According to DFT-PBEsol, ScRhNiZn intermetallic [F4̄3m, No. 216] has a minimum optical phonon frequency ω_min at the Γ point (imaginary modes negative) of 162.7 cm⁻¹.
At the DFT-r2SCAN level, PbCd₄TeSe₄ [Cm, No. 8] shows a m_e* of 0.44 m_0.
At the DFT-r2SCAN level, Au₂Te₂S [C2/m, No. 12] shows an average volume per atom of 28 Å³/atom.
At the DFT-r2SCAN level, Mg₅SSe₄ [I4/mmm, No. 139] (-1.5% (001) biaxial strain) shows an a of 3.779 Å, a lattice constant c of 27.33 Å, a ρ of 3.995 g cm⁻³, a mean nearest-neighbour (NN) spacing of 2.656 Å, a minimum distance from Se to its nearest neighbors of 2.672 Å and a d_max from Se to its first coordination shell of 2.816 Å.
According to DFT-PBEsol, BeCu₂GeS₄ [I4̄2m, No. 121] has an average volume per atom of 17 Å³/atom.
At the OFR2 level, Ba₂PtI (barium platinum iodide) [P2₁/m, No. 11] shows an electronic DOS in a window of about ±0.4 eV centered on the Fermi energy of 0.512 states/eV per atom.
According to EAM (force field), CoPt5 [P-62m] has a bulk modulus K of 262 GPa.
At the PET-MAD-S 1.6 (machine-learned potential) level, Ca₃PN₃ [P4/mmm, No. 123] shows an E_form of -0.9 eV atom⁻¹.